chalcopyrite MgSiAs2; AFQMC on cohesion (against r²SCAN+rVV10); correction by AFQMC to the cohesive energy -0.14 eV per atom
cubic double perovskite WMgPb2O6; AFQMC on cohesion (against r²SCAN); correction by AFQMC to the cohesive energy 0.10 eV per atom
LiAsTeO6 [P-31c]; AFQMC on cohesion (against r²SCAN); correction by AFQMC to the cohesive energy 0.01 eV per atom
ZnSe; AFQMC on cohesion (against r²SCAN+rVV10); correction by AFQMC to the cohesive energy -0.14 eV per atom
rock-salt PbTe [Fm-3m]; AFQMC on cohesion (against r²SCAN+rVV10); correction by AFQMC to the cohesive energy -0.02 eV per atom
Cd2Li2O3 [C2/m]; AFQMC on cohesion (against r²SCAN); correction by AFQMC to the cohesive energy 0.00 eV per atom
AgMg2InTe4 [I-42m]; AFQMC on cohesion (against r²SCAN); correction by AFQMC to the cohesive energy 0.04 eV per atom
GaZn2AgSe4 [I-42m]; AFQMC on cohesion (against r²SCAN); correction by AFQMC to the cohesive energy 0.06 eV per atom
layered hexagonal MoMgN2; AFQMC on cohesion (against r²SCAN); correction by AFQMC to the cohesive energy 0.23 eV per atom
chalcopyrite SnBeN2; AFQMC on cohesion (against r²SCAN); correction by AFQMC to the cohesive energy 0.04 eV per atom
Be2PN3 [Cmc2_1]; AFQMC on cohesion (against r²SCAN); correction by AFQMC to the cohesive energy -0.02 eV per atom
MgGa2SnN4 [I-4]; AFQMC on cohesion (against r²SCAN); correction by AFQMC to the cohesive energy 0.08 eV per atom
MgLiAs [P4/nmm]; AFQMC on cohesion (against r²SCAN+rVV10); correction by AFQMC to the cohesive energy -0.12 eV per atom
K4OBr2 [I4/mmm]; AFQMC on cohesion (against r²SCAN+rVV10); correction by AFQMC to the cohesive energy -0.07 eV per atom
Mg2ZnP2 [P3m1]; AFQMC on cohesion (against r²SCAN); correction by AFQMC to the cohesive energy -0.02 eV per atom
TlLiCl2 [Cmcm]; AFQMC on cohesion (against r²SCAN+rVV10); correction by AFQMC to the cohesive energy 0.02 eV per atom
KPN2 [I-42d]; AFQMC on cohesion (against r²SCAN); correction by AFQMC to the cohesive energy 0.02 eV per atom
Mg2GaSbN4 [Pmn21]; AFQMC on cohesion (against r²SCAN); correction by AFQMC to the cohesive energy 0.04 eV per atom
Mg2BN2Br [R-3m]; AFQMC on cohesion (against r²SCAN); correction by AFQMC to the cohesive energy -0.05 eV per atom
MgO2 [Pa-3]; AFQMC on cohesion (against r²SCAN); correction by AFQMC to the cohesive energy -0.05 eV per atom
KRbS [F-43m]; AFQMC on cohesion (against r²SCAN+rVV10); correction by AFQMC to the cohesive energy -0.06 eV per atom
AgCaPO4 [Cmcm]; AFQMC on cohesion (against r²SCAN); correction by AFQMC to the cohesive energy -0.05 eV per atom
ScAsO3 [R3c]; AFQMC on cohesion (against r²SCAN); correction by AFQMC to the cohesive energy -0.01 eV per atom
NaCaIrH6 [F-43m]; AFQMC on cohesion (against r²SCAN); correction by AFQMC to the cohesive energy -0.01 eV per atom